## perovskite-type CaTiO₃ containing 1 K on Ca sites and 1 Nb on Ti sites per 8 formula units, one quasirandom arrangement, vanishing stress tensor, sp. gr. P1, pseudocubic directions labeled so that a ≤ b ≤ c
LDA results
remark: the same calculation in PBEsol on the r2SCAN+rVV10 structure missed its lab check
ε∞,aa: 6.26
electronic dielectric constant ε∞ along b: 6.19
optical permittivity ε∞ along c: 6.24